{"formula": "CoTi(100) surface", "sg": "Pnma", "case": "13.0 Å thin film", "xc": "MEAM (force field)", "surface energy σ [J/m2]": 2.69}
{"formula": "BiClMnS2(010) surface", "sg": "Pnma", "case": "5.7 Å thin film", "xc": "LDA", "remark": "not the ground state; doubtful: it includes the strain energy of another functional's geometry", "surface energy σ [J/m2]": 0.81}